Computed values

Within r2SCAN+D4, neutral V_Te (site 1 of 6) in Mg2Cd5STe6 (Cm) (28-atom supercell) is found to have a theoretical largest energy gap near the Fermi level of 1.536 eV and a theoretical energy separation between the highest filled and lowest empty states of 1.536 eV.
Within HISS, neutral V_Se (site 3 of 3) in CdSe (R3m) (42-atom supercell) is found to have a theoretical largest energy gap near the Fermi level of 2.468 eV and a theoretical energy separation between the highest filled and lowest empty states of 2.468 eV. In experiments on undoped CdSe (phase not stated), the band gap is 1.8 eV (300 K, direct; wurtzite or zinc blende not distinguished).
Within HISS, neutral Cu_i in Ga6AlPAs6 (R3m) (42-atom supercell) is found to have a theoretical largest energy gap near the Fermi level of 1.430 eV and a theoretical energy separation between the highest filled and lowest empty states of 0.000 eV.
MgNiP2O7 (C2) was studied in WC (remark: doubtful), where its theoretical largest energy gap near the Fermi level equals 2.314 eV.